RPBE predicts that tetragonal TaAl3 [No. 139] (D0₂₂-type, [010] shear on (001), only the resolved shear stress nonzero) has a true shear stress (at 1.4% shear strain) of 1.40 GPa, a true shear stress (at 3.5% shear strain) of 3.46 GPa, a true shear stress (at 7% shear strain) of 6.71 GPa, a true shear stress (at 10.5% shear strain) of 9.58 GPa, a true shear stress (at 14% shear strain) of 11.9 GPa and a true shear stress (at 17.5% shear strain) of 13.6 GPa.
r2SCAN meta-GGA gives orthorhombic Ni2Si [No. 62] (Co2Si-type cell with c > a > b, [010] shear loading on (101), otherwise stress-free) a true shear stress (at 1.4% shear strain) of 1.06 GPa, a true shear stress (at 3.5% shear strain) of 2.68 GPa, a true shear stress (at 7% shear strain) of 5.24 GPa, a true shear stress (at 10.5% shear strain) of 7.36 GPa, a true shear stress (at 14% shear strain) of 8.74 GPa and a true shear stress (at 17.5% shear strain) of 9.51 GPa.
r2SCAN meta-GGA predicts that tetragonal NbAl3 [No. 139] (D0₂₂-type, [100] shear on (010), only the resolved shear stress nonzero) has a true shear stress (at 1.4% shear strain) of 2.09 GPa, a true shear stress (at 3.5% shear strain) of 5.19 GPa, a true shear stress (at 7% shear strain) of 10.2 GPa, a true shear stress (at 10.5% shear strain) of 14.7 GPa, a true shear stress (at 14% shear strain) of 18.7 GPa and a true shear stress (at 17.5% shear strain) of 22.0 GPa.
RPBE gives hexagonal TiB2 [No. 191] (AlB2 structure, sheared on the (10-10) plane in the [-12-10] direction, all other stresses zero) a true shear stress (at 21% shear strain) of 51.7 GPa, a true shear stress (at 24.5% shear strain) of 57.0 GPa, a true shear stress (at 28% shear strain) of 60.3 GPa, a true shear stress (at 31.5% shear strain) of 58.5 GPa, a true shear stress (at 32.4% shear strain) of 55.8 GPa and a true shear stress (at 33.2% shear strain) of 50.7 GPa.
DFT (PBEsol) predicts that CoSi2 [Fm-3m] (fluorite-type structure, in shear on (111) along [11-2], other stresses relaxed) has a true shear stress (at 1.4% shear strain) of 0.87 GPa, a true shear stress (at 3.5% shear strain) of 2.26 GPa, a true shear stress (at 7% shear strain) of 4.85 GPa, a true shear stress (at 10.5% shear strain) of 7.76 GPa, a true shear stress (at 14% shear strain) of 10.8 GPa and a true shear stress (at 17.5% shear strain) of 14.1 GPa.
RPBE gives orthorhombic NiGe [No. 62] (MnP-type cell with c > a > b, [010] shear loading on (101), otherwise stress-free) a true shear stress (at 14% shear strain) of 6.36 GPa.
DFT (PBEsol) predicts that hexagonal IrAl3 [No. 194] (Na3As structure, sheared on the (01-10) plane in the [2-1-10] direction, all other stresses zero) has a true shear stress (at 1.4% shear strain) of 0.37 GPa, a true shear stress (at 3.5% shear strain) of 1.08 GPa, a true shear stress (at 7% shear strain) of 2.61 GPa, a true shear stress (at 10.5% shear strain) of 3.90 GPa, a true shear stress (at 14% shear strain) of 5.71 GPa and a true shear stress (at 17.5% shear strain) of 7.59 GPa.
r2SCAN meta-GGA gives a periodically ordered alloy containing 1 Be_Ge per 16 Ge lattice sites in Ge [No. 227] (F-43m Ge15Be cell, zero net charge, (111)[11-2] shear deformation with all other strains free to relax) a true shear stress (at 1.4% shear strain) of 0.51 GPa, a true shear stress (at 3.5% shear strain) of 1.17 GPa, a true shear stress (at 7% shear strain) of 2.13 GPa, a true shear stress (at 10.5% shear strain) of 3.07 GPa, a true shear stress (at 14% shear strain) of 3.95 GPa and a true shear stress (at 17.5% shear strain) of 4.77 GPa.
RPBE predicts that orthorhombic PdSi [No. 62] (MnP-type cell with c > a > b, [010] shear loading on (101), otherwise stress-free) has a true shear stress (at 14.9% shear strain) of 8.41 GPa, a true shear stress (at 15.8% shear strain) of 8.24 GPa and a true shear stress (at 17.5% shear strain) of 6.82 GPa.
DFT (PBEsol) predicts that tetragonal TiAl3 [No. 139] (D0₂₂-type, [100] shear on (010), only the resolved shear stress nonzero) has a true shear stress (at 1.4% shear strain) of 1.88 GPa, a true shear stress (at 3.5% shear strain) of 4.68 GPa, a true shear stress (at 7% shear strain) of 9.12 GPa, a true shear stress (at 10.5% shear strain) of 13.1 GPa, a true shear stress (at 14% shear strain) of 16.4 GPa and a true shear stress (at 17.5% shear strain) of 18.8 GPa.
DFT (PBEsol) gives an ordered alloy with Se on 1 of 16 Si sites in Si [Fd-3m] (neutral Si15Se cell of symmetry R3m, in shear on (111) along [11-2], other stresses relaxed) (remark: the cell distorts with no load, and only one orientation of that was followed; a metastable form, as the cell has a lower one with no load) a true shear stress (at 7% shear strain) of 2.20 GPa and a true shear stress (at 8.8% shear strain) of 2.62 GPa.
DFT (PBEsol) predicts that cubic RuSi [No. 221] (sheared along [001] on (110), cell otherwise free to relax) (remark: past the first instability in r2SCAN) has a true shear stress (at 35% shear strain) of 17.0 GPa and a true shear stress (at 38.5% shear strain) of 16.8 GPa.